First-principles data

1. ordered AgGa$_{0.5}$Al$_{0.5}$O$_2$ (#164): SevenNet-l3i5 (machine-learned potential) formation energy -1.59 eV per atom
2. N$_2$VW (1 0 0) surface (#44), 4.2 Å slab: GGA-PBE work function 4.11 eV
3. AgAl$_3$Cu$_2$ (1 1 0) surface (#10), 7.1 Å slab: r²SCAN mean distance to the nearest neighbour 2.460 Å, distance between the film's outermost nuclei 5.363 Å, shortest distance between two atoms 2.403 Å
4. willemite-II Si3N4 (I-43d), O substituting for N, 1 in 16: GGA-PBEsol substitution energy 0.78 eV